Simulation summary

rhombohedral GeSi₇ (R-3m), magnesium substituting for silicon (next to 6 Si), on 1 of 28 sublattice sites / GFN1-xTB (tight binding) / N(E) within ~0.4 eV of E_F 0.710 states/eV per atom
WC-type ruthenium monoboride, tungsten substituting for ruthenium, on 1 of 18 sublattice sites / r2SCAN meta-GGA / N(E) within ~0.4 eV of E_F 0.319 states/eV per atom
trigonal AsGa₄NP₂ (P3m1), neutral gallium self-interstitial, 32 atoms per supercell / DFT (PBEsol) / N(E) within ~0.4 eV of E_F 0.106 states/eV per atom
NbVInC (P-3m1) / r2SCAN meta-GGA / N(E) within ~0.4 eV of E_F 0.556 states/eV per atom
orthorhombic Al₄CuRh₃ (Pmmm) / optB86b-vdW / N(E) within ~0.4 eV of E_F 0.363 states/eV per atom
tetragonal Al₂AuTi (P4/mmm), zirconium substituting for titanium, x_Zr = 8.33% / HISS / N(E) within ~0.4 eV of E_F 0.345 states/eV per atom
YAl (Pm-3m) / r2SCAN meta-GGA (remark: doubtful) / N(E) within ~0.4 eV of E_F 0.364 states/eV per atom
triclinic Ag₇Al₃ (P1), neutral aluminum-site vacancy (site 3 of 3), 30 atoms per supercell / HSE06 hybrid DFT / N(E) within ~0.4 eV of E_F 0.248 states/eV per atom
hexagonal Ga₃Nb₃Sb₃Ti₇ (P-62m), neutral antimony-site vacancy, 32 atoms per supercell / OFR2 (remark: doubtful: the average over energy may be far from the value at the Fermi level itself, and can even change the other way) / N(E) within ~0.4 eV of E_F 0.905 states/eV per atom
Zr4Ti3N7 (P-1), neutral Zr vacancy (site 1 of 2), 28-atom cell / r2SCAN meta-GGA / N(E) within ~0.4 eV of E_F 0.306 states/eV per atom
Sc3Rh2PdGa3 (P31m), neutral Rh-on-Ga antisite, 27-atom cell / HSE06 hybrid DFT / N(E) within ~0.4 eV of E_F 0.472 states/eV per atom
cubic CuPd₆Pt (Fm-3m) / HSE06 hybrid DFT / N(E) within ~0.4 eV of E_F 0.880 states/eV per atom
cubic P₁₂Ru₄Y (Im-3), chlorine substituting for phosphorus, on 1 of 24 sublattice sites / HSE06 hybrid DFT / N(E) within ~0.4 eV of E_F 0.082 states/eV per atom
monoclinic CaCuF₅ (C2/c), oxygen substituting for fluorine (site 1 of 3), x_O = 5% / DFT (PBEsol) (remark: not the ground state; doubtful: the moment doesn't fit the electron count, so bands are partly filled on this k-mesh) / N(E) within ~0.4 eV of E_F 0.313 states/eV per atom / spin polarisation in the vicinity of the Fermi level 7.67 % / M_tot per cell 6.415 μ_B / maximum local spin moment 0.943 μ_B
tetragonal Cu₂RuTi₃ (P4/mmm), neutral ruthenium-site vacancy, 24 atoms per supercell / HSE12 / N(E) within ~0.4 eV of E_F 0.475 states/eV per atom / spin polarisation in the vicinity of the Fermi level -6.38 % / maximum local spin moment 1.105 μ_B
hexagonal Al₃IrNb₂ (P6₃/mmc) / HSE06 hybrid DFT / N(E) within ~0.4 eV of E_F 0.426 states/eV per atom